Simulation summary

Q: What does mBEEF give for Ge2AlTaO6 (R-3) (remark: doubtful: it includes the strain energy of another functional's geometry)?
A: The E_form is -2.4 eV per atom.

Task: estimate the PBEsol result for AlB2N2P (P3m1) (at 2 GPa) (remark: doubtful: the gap is so narrow that the bands may be crossed or inverted).
Answer: calculated Eg (direct) 0.854 eV

Q: What does revTPSS give for cobalt arsenide sulfide (CoAsS) (Pmn21)?
A: The DOS near EF (about ±0.2 eV) is 0.069 states/eV per atom.

Task: estimate the vdW-DF-C09 result for calcium fluoride hydride (CaHF) (Pmmn).
Answer: mean atomic volume 13 A^3/atom

Q: What does PBEsol give for ordered Hf1.5Ti0.5O (C2/m)?
A: The E_form is -1.8 eV per atom.

Q: What does PET-OMat-S (machine-learned potential) give for Ge5S2Se2Te (R3m) (remark: without LO-TO splitting)?
A: The top zone-centre optical mode is 251 cm^-1.

Task: estimate the rMS-RPBEl result for Ta4RuAu (P4/mmm).
Answer: mean atomic volume 17 A^3/atom

Task: estimate the MS0 result for VMo2 (I4/mmm).
Answer: DOS near EF (about ±0.2 eV) 0.502 states/eV per atom and mean Fermi velocity ⟨vF⟩ 6.828 10⁵ m/s

Q: What does r²SCAN give for SrZn5 (F-43m)?
A: The DOS near EF (about ±0.2 eV) is 0.360 states/eV per atom.

Task: estimate the PBEsol result for BaMgGa4 (P6/mmm).
Answer: E_form -0.4 eV per atom

Q: What does r²SCAN give for MnTiMoCo (P4mm) (remark: doubtful)?
A: The DOS near EF (about ±0.2 eV) is 0.598 states/eV per atom, the mean Fermi velocity ⟨vF⟩ is 3.500 10⁵ m/s, the spin polarization near the Fermi level is -20.72 % and the largest local magnetic moment (spin contribution) is 2.664 Bohr magnetons.

Q: What does r²SCAN give for HgSnS (P3m1) (remark: doubtful: the gap is so narrow that the bands may be inverted)?
A: The electron effective mass is 0.25 m₀.